Simulation summary

formula & case & functional & remark & thermodynamic transition level ε(+1/0) relative to the valence band maximum of amorphous HfO2 [eV] \\
\hline
missing O atom with Cl added, near the boundary of amorphous HfO2 on amorphous SiO2 & a-HfO2 side of interface 1, d = 5.5 Å & HISS & one site in one model; the glass itself may hold the carrier; the same calculation in HSE06 missed its lab check & 5.55 \\